{"compound": "BaNiAs2", "space_group": "Cmcm", "method": "SevenNet-l3i5 (machine-learned potential)", "cell volume per atom [Å^3/atom]": 21.8}
{"compound": "SnSiGe2", "space_group": "Pmm2", "system": "ε_[100] = -1.6%, uniaxial", "method": "hybrid DFT (HSE06)", "cell volume per atom [Å^3/atom]": 24.7}